DFT results

## Al1 As2 Ga2 Sb1 (Cm, no. 8)
optB88-vdW results
remark: doubtful: it includes the strain energy of another functional's geometry
mixing energy relative to Ga2AlSb3 and Ga2AlAs3 in the Cm structure: 18.57 meV per atom